Calculated properties

CuPt-ordered AsGa2P by PET-OMat-S (machine-learned potential) → lowest optical phonon at the zone centre (negative if imaginary) 65.39 cm⁻¹
Ge3PbSi2 (#119) by DFT (r2SCAN) → lowest optical phonon at the zone centre (negative if imaginary) 48.44 cm⁻¹
intermetallic TiMoAl4 (#38) by PET-OMAD-S (machine-learned potential) → lowest optical phonon at the zone centre (negative if imaginary) 160.1 cm⁻¹
AgF6GeK (#216) by PET-MAD-S 1.6 (machine-learned potential) → lowest optical phonon at the zone centre (negative if imaginary) -51.17 cm⁻¹
tungsten molybdenum selenide WMoSe4, 2D sheet by DFT-PBEsol → lowest optical phonon at the zone centre (negative if imaginary) 103.2 cm⁻¹
TiTaO4 (P-4m2) by SevenNet-l3i5 (machine-learned potential) → lowest optical phonon at the zone centre (negative if imaginary) -79.09 cm⁻¹
barium titanium manganese oxide Ba2TiMnO6 (#225) by DFT-PBEsol (remark: not the ground state) → lowest optical phonon at the zone centre (negative if imaginary) -90.90 cm⁻¹
strontium calcium zirconium oxide SrCaZr2O6 (#44) by SevenNet-0+D3(BJ) (machine-learned potential) → lowest optical phonon at the zone centre (negative if imaginary) -54.60 cm⁻¹
Al2AsP (#115) by DFT-PBEsol → lowest optical phonon at the zone centre (negative if imaginary) 83.79 cm⁻¹, mean electronic relative permittivity 8.915
WMoTe4, sheet by PET-OMat-S+D3(BJ) (machine-learned potential) → lowest optical phonon at the zone centre (negative if imaginary) 73.53 cm⁻¹
gold copper oxide AuCu7O4 (#10) by MACE-MPA-0+D3(BJ) (machine-learned potential) (remark: doubtful: it relaxed to a cell whose proportions differ from the given one's by over 8%) → lowest optical phonon at the zone centre (negative if imaginary) 43.51 cm⁻¹
sodium lithium tantalum sulfide NaLiTa2S6 (#146) by DFT-PBE → lowest optical phonon at the zone centre (negative if imaginary) 62.61 cm⁻¹
InBN2 (P3m1) by PET-OMat-S (machine-learned potential) → lowest optical phonon at the zone centre (negative if imaginary) 169.1 cm⁻¹
AlAs2B (#160) by DFT (LDA) → lowest optical phonon at the zone centre (negative if imaginary) 89.36 cm⁻¹
BiInN2 (P4/mmm) by DFT-PBEsol → lowest optical phonon at the zone centre (negative if imaginary) 72.94 cm⁻¹
Y2CH2 (#119) by DFT (r2SCAN) → lowest optical phonon at the zone centre (negative if imaginary) 133.8 cm⁻¹